Simulation summary

At the r2SCAN, from the optical spectrum level, rhombohedral Sc₂SbTe (space group R3̄m) shows a plasma frequency of the Drude term of 4.05 eV.
According to r2SCAN, from the optical spectrum, Sc5Rh2In4 (space group Pbam) has a plasma frequency of the Drude term of 3.07 eV.
At the r2SCAN, from the optical spectrum level, HfTi5N5 (space group Cm) (wavelength: 496, thickness: 10) shows a plasma frequency of the Drude term of 3.32 eV.
According to r2SCAN, from the optical spectrum, BaSr8Ca4 (space group I4/m) has a plasma frequency of the Drude term of 2.22 eV.
According to r2SCAN, from the optical spectrum, tetragonal TaW₈ (space group I4/mmm) has a plasma frequency of the Drude term of 6.62 eV.
At the r2SCAN, from the optical spectrum level, hexagonal Mn3Ge (space group P63/mmc) shows a plasma frequency of the Drude term of 3.04 eV.
According to r2SCAN, from the optical spectrum, rhombohedral MgTi₃N₄ (space group R3̄m) has a plasma frequency of the Drude term of 3.73 eV.
At the r2SCAN, from the optical spectrum level, Co4Ga3Ge (space group R3) shows a plasma frequency of the Drude term of 2.33 eV.